crystal  symmetry  theory  remark  result
BaCa10Y2Hf16Cu6Te12Se  P4/mmm, no. 123  r2SCAN  the magnetic order is undecided  highest magnetic moment on any atom 0.31 Bohr magnetons; spontaneous magnetization 0.02 T; spin polarization ratio at the Fermi energy (absolute value) 10 %
La4FeIr5  C2  r2SCAN  the magnetic order is undecided  highest magnetic moment on any atom 3.13 Bohr magnetons; spontaneous magnetization 0.00 T; spin polarization ratio at the Fermi energy (absolute value) 0.00 %; energy gain of the FM state over the most stable alternative spin configuration -3 meV per magnetic atom
Ni6Zn2C  P4/mmm, no. 123  r2SCAN  the magnetic order is undecided  highest magnetic moment on any atom 0.20 Bohr magnetons; spontaneous magnetization 0.00 T; spin polarization ratio at the Fermi energy (absolute value) 0.00 %; energy gain of the FM state over the most stable alternative spin configuration -3 meV per magnetic atom
CuNbF8  C2/m, no. 12  r2SCAN+rVV10  -  highest magnetic moment on any atom 1.17 Bohr magnetons; spontaneous magnetization 0.00 T; energy gain of the FM state over the most stable alternative spin configuration -143 meV per magnetic atom
CoNi2  P-3m1, no. 164  r2SCAN  -  highest magnetic moment on any atom 1.96 Bohr magnetons; spontaneous magnetization 1.20 T; spin polarization ratio at the Fermi energy (absolute value) 73 %; energy gain of the FM state over the most stable alternative spin configuration 14 meV per magnetic atom
EuGe16Te31  P1, no. 1  HSEsol  the magnetic order is undecided  highest magnetic moment on any atom 6.92 Bohr magnetons; spontaneous magnetization 0.05 T
Ti2VCN2  I4/mmm, no. 139  r2SCAN  -  highest magnetic moment on any atom 0.67 Bohr magnetons; spontaneous magnetization 0.00 T; spin polarization ratio at the Fermi energy (absolute value) 0.00 %; energy gain of the FM state over the most stable alternative spin configuration -26 meV per magnetic atom
Nb2FeAl3  R-3m, no. 166  r2SCAN  -  highest magnetic moment on any atom 2.44 Bohr magnetons; spontaneous magnetization 0.34 T; spin polarization ratio at the Fermi energy (absolute value) 16 %; energy gain of the FM state over the most stable alternative spin configuration 44 meV per magnetic atom